First-principles data

Calculations on the reaction Al(hfac)I* → Al(hfac)* + I* on Al/Cu-terminated η2-CuAl(001) (axes b < c < a) (hfac: hexafluoroacetylacetonate) with harmonic transition-state theory on r2SCAN+rVV10//rev-vdW-DF2 (remark: the same calculation in rev-vdW-DF2 missed its lab check on barriers) yield a log10 of the forward rate constant in s⁻¹ at 200 °C of 6.3, a log10 of the forward rate constant in s⁻¹ at 300 °C of 7.4, a log10 of the forward rate constant in s⁻¹ at 400 °C of 8.2 and a log₁₀(k_−1/s⁻¹), reverse step, per site with θ = 1 for each reacting adsorbate, T = 300 °C of 11.6. With harmonic transition-state theory on RPBE//rev-vdW-DF2, we obtain for the reaction Sc(Me-amd)(Cp)* → Sc(Me-amd)* + (Cp)* on Sc/Si-terminated ScSi(010) (axes c < a < b) (Me-amd: N,N'-dimethylacetamidinate) a log10 of the forward rate constant in s⁻¹ at 200 °C of -3.4, a log10 of the forward rate constant in s⁻¹ at 300 °C of -0.5, a log10 of the forward rate constant in s⁻¹ at 400 °C of 1.5 and a log₁₀(k_−1/s⁻¹), reverse step, per site with θ = 1 for each reacting adsorbate, T = 300 °C of 8.3.